{"formula": "W(110) (clean surface)", "case": "inhibitor layer of isopropanol (bound by iPrOH → C3H7O* + ½ H2), 1.48 nm² cell, 0.7 molecules per nm²", "xc": "r2SCAN+rVV10", "mean length of the O-W bonds to the surface [Å]": 2.19, "mean Bader charge of a molecule's largest adsorbed fragment [e]": -0.66, "change in the cell's dipole moment from the uninhibited surface (positive if its positive end points outward) [e Å]": 0.52}